* monoclinic In2Ag3Ca2 in C2/m, (100) surface plane, 10.2 Å thick layer: r²SCAN surface energy 0.70 J/m²
* tetragonal Ag5La4Ca in P4/mmm: HSE density of states within about 0.2 eV of the Fermi level 0.664 states/eV per atom
* orthorhombic RuUB4 in Cmmm, neutral B vacancy (V_{B}) (site 2 of 3), 24-atom supercell, referenced to the pure elements: GGA-PBEsol defect formation energy 2.52 eV
* trigonal Al3Ga3N5Sb in P3m1: LDA density of states within about 0.4 eV of the Fermi level 0.100 states/eV per atom
* monoclinic HfPTe in C2/m, neutral Hf vacancy (V_{Hf}), 30-atom supercell, referenced to the pure elements: HSE (remark: doubtful: it includes the strain energy of another functional's geometry) defect formation energy 5.36 eV
* rhombohedral PuB2C in R-3m, neutral B vacancy (V_{B}), supercell of 24 atoms: r²SCAN density of states within about 0.4 eV of the Fermi level 0.638 states/eV per atom, spin polarisation near the Fermi level 64.58 %, net spin moment of the cell 28.49 μB, largest spin moment on one atom 4.280 μB
* Hf6Zr2Mn in P-62m, neutral Hf-on-Zr antisite, 27-atom cell, from the pure elements: HSE (remark: doubtful: it includes the strain energy of another functional's geometry) defect formation energy -0.01 eV
* hexagonal Rh3Ti in P6_3/mmc, Ru-for-Rh substitution (Ru_{Rh}), substitution level 1/18: r²SCAN lattice constant a 5.459 Å, lattice constant c 4.331 Å, mean distance from the doped site to its 12 nearest neighbours 2.695 Å, change in volume per atom -0.022 %